| Formula | Case | Method | Remark | Isotropic ¹⁷O hyperfine coupling [MHz] | Principal ¹⁷O hyperfine value (smallest in size) [MHz] | Principal ¹⁷O hyperfine value (middle in size) [MHz] | Principal ¹⁷O hyperfine value (largest in size) [MHz] |
|---|---|---|---|---|---|---|---|
| amorphous In-Ga-Zn-O (In:Ga:Zn = 1:1:2) | O atom (neighbours Zn at 1.96 Å (which has 3 O), Zn at 2.02 Å (4 O), In at 2.19 Å (6 O), Ga at 2.23 Å (6 O), In at 2.37 Å (4 O); 3.15 Å from the defect) at an O vacancy with one H 3.1 Å away (charge 0; as H on metal; the missing O was bonded to 2 Ga and 1 Zn; the metals nearest to the vacant site are In at 1.9 Å, Zn at 2.2 Å, Ga at 2.7 Å, In at 3.0 Å and Ga at 3.1 Å) | HSE06 on r2SCAN geometries | not checked against measurements; a learned potential made the glass; it may ionize in a larger cell; this form is never the stable one in HSE06 | -106 | -88.0 | -88.0 | -142 |